Calculated properties

According to r²SCAN, an O atom (bonded to 3 Ga; 2.54 Å from the defect) at an O vacancy holding two H (charge +2; as one H on metal and a hydroxyl; the missing O was bonded to 3 Ga; nearest metals Ga at 1.6 Å, Ga at 2.1 Å, Ga at 2.7 Å, Ga at 2.9 Å and In at 3.4 Å) in non-crystalline InGaZnO4 formed by cooling at 3 kelvin per picosecond (remark: not checked against measurements; a learned potential made the glass; includes a lasting rearrangement of the glass; without the cell's charged background, about 0.2 eV higher per unit of positive charge; with the core hole its sign may differ) has an initial-state O 1s core-level shift (CLS) from the mean O binding energy in the defect-free film of 0.05 eV and an initial-state chemical shift of the O 1s XPS binding energy from the same atom's defect-free value of -0.16 eV.